First-principles data

(010)-oriented orthorhombic TiZnO3 surface (Cmc21), 20.5-Å-thick slab by HSE06 -> surface energy 0.46 J/m²
trigonal Zn2Cu2Mg3P4 (P-3m1) by r²SCAN-L -> density of states within about 0.4 eV of the Fermi level 0.055 states/eV per atom
(110)-oriented tetragonal Ag4AuBa5 surface (P4/mmm), 11.3-Å-thick slab by HSE06 -> density of states within about 0.2 eV of the Fermi level 0.881 states/eV per atom
(100)-oriented orthorhombic Mo2N surface (Pmmn), 7.2-Å-thick slab by PBEsol -> calculated band gap 0.00 eV [experiment: bulk Mo2N (phase not stated): band gap 0 eV (a metal, no gap)]
monoclinic Hg2Mg2SeTe3 (Pm) by BLYP+D3 -> energy of formation -0.63 eV per atom
Ca2Co2GeN (Immm) by PBEsol -> volume 16.6 Å³ per atom
(0001)-oriented rhombohedral CoIr surface (R-3m), 8.3-Å-thick slab by PET-OMat-S (machine-learned potential) -> surface energy 1.77 J/m²
cubic Co4Nb4Si3Ge (P-43m) by revTPSS -> hole mass (harmonic mean over directions) 0.574 m_e, energy of mixing from NbCoGe and NbCoSi in the F-43m structure 0.340 meV/atom
tetragonal Fe3O4 (I41/amd), P(O), 1 out of 16 by HSE06 -> density of states within about 0.4 eV of the Fermi level 0.098 states/eV per atom, spin polarisation near the Fermi level -73.44 %, net spin moment of the cell 47 μB, largest spin moment on one atom 4.114 μB
(100)-oriented tetragonal Sn2Mg2Sr surface (P4/nmm), 9.5-Å-thick slab by r2SCAN -> density of states within about 0.2 eV of the Fermi level 0.203 states/eV per atom
monoclinic Pt5P2 (C2/c), Ni(Pt) (site 3 of 3), Ni doping level: 3.33% by r2SCAN -> lattice constant a 10.86 Å, lattice constant b 5.401 Å, lattice constant c 7.435 Å, mean distance from the doped site to its 10 nearest neighbours 2.676 Å, change in volume per atom -0.700 %
orthorhombic AlGa2InAs4 (Pmm2), neutral V(As) (next to 2 Al and 2 In), vs. pure elements, 32 atoms/cell by r²SCAN+D3(BJ)-ATM -> defect formation energy 3.20 eV